With HSE06 hybrid DFT, we obtain for trigonal NaAcBe2H8 in P-3, trigonal a computed band gap E_g of 5.0 eV.

Calculations on tetragonal CeZr2GeO8 in I-42m, tetragonal with HSE06 hybrid DFT yield a computed band gap E_g of 3.5 eV.

With HSE06 hybrid DFT, we obtain for monoclinic ordered CeW0.5Mo0.5N3 in P2_1/c, monoclinic a computed band gap E_g of 0.0 eV.

With r2SCAN meta-GGA, we obtain for rhombohedral Ti3PtBe8 in R3m, rhombohedral a computed band gap E_g of 0.0 eV.

Calculations on orthorhombic YSc3As4 in Cmmm, orthorhombic with HSE06 hybrid DFT yield a computed band gap E_g of 0.0 eV.

With r2SCAN meta-GGA, we obtain for orthorhombic Ba2Zr2O5 in Imma, orthorhombic a computed band gap E_g of 0.0 eV.

Calculations on monoclinic ordered NiAs0.5P0.5 in P2_1/c, monoclinic with HSE06 hybrid DFT yield a computed band gap E_g of 0.0 eV.

Calculations on orthorhombic Sc3Ti in Imm2, orthorhombic with r2SCAN meta-GGA yield a computed band gap E_g of 0.0 eV.

With HSE06 hybrid DFT, we obtain for trigonal Mg2MnBr6 in P-31m, trigonal a computed band gap E_g of 5.0 eV.

Calculations on monoclinic PbAl2Cl8 in C2/c, monoclinic with r²SCAN+rVV10 yield a computed band gap E_g of 4.6 eV.

Calculations on monoclinic KNaVO3 in C2/c, monoclinic with HSE06 hybrid DFT yield a computed band gap E_g of 3.2 eV.

Calculations on monoclinic Na3Pb2NbS6 in C2/m, monoclinic with r2SCAN meta-GGA yield a computed band gap E_g of 0.8 eV.